Fe2Pt (I41/amd), (116) surface by DFT (r2SCAN) -> E_vac − EF 4.90 eV
LaMg6Sn2 (P4/mmm), (103) surface by DFT (r2SCAN) -> E_vac − EF 3.64 eV
V5Ge3 (10-10) (P6_3/mcm) by DFT (r2SCAN) -> E_vac − EF 4.82 eV
Ti3MnSe6 (0001) (R-3) by DFT (r2SCAN) -> E_vac − EF 4.01 eV
GaSc4Te (100) (Pnma) by DFT (r2SCAN) -> E_vac − EF 2.82 eV
Fe5Ge2 (31-1) (C2/m) by DFT (r2SCAN) -> E_vac − EF 4.58 eV
Ni4Ge3Si (103) (P2_1/m), no spin by DFT (r2SCAN) -> E_vac − EF 4.76 eV
scandium monosilicide (110) (Pnma) by DFT (r2SCAN) -> E_vac − EF 3.79 eV
A15 V3Sb (Pm-3n), (111) surface by DFT (r2SCAN) -> E_vac − EF 4.03 eV
Bi3In3La2 (111) (Pmmm) by r2SCAN+rVV10 -> E_vac − EF 3.65 eV
MnTa2B2 (221) (P4/mbm) by r2SCAN+rVV10 -> E_vac − EF 4.32 eV
Bi10Se3 (0001) (R-3m) by r2SCAN+rVV10 -> E_vac − EF 4.16 eV